DFT results

calcium iron platinum oxide Ca7FePt24O48 (Cmmm, No. 65) | r²SCAN | V/N: 11.8 Å³ per atom
lithium cadmium indium selenide LiCdInSe3 (P21, No. 4) | r2SCAN+rVV10 | V/N: 26.7 Å³ per atom
Si2(CN2)N2 (Aea2, No. 41), substitutional oxygen on the nitrogen site | the study of a defect in HSE06 (with r2SCAN+rVV10's lattice and size correction) | HSE06 defect acceptor level above the VBM: 3.90 eV | deepest defect level from the nearest band edge (HSE06): 2.83 eV | impurity donor depth below the bottom of the conduction band with the HSE06 hybrid functional: 2.98 eV
silver indium sulfide AgIn5S8 (F-43m, No. 216), (310) facet | r²SCAN (remark: perhaps lowered by a distortion) | surface energy per unit area: 0.49 J m-2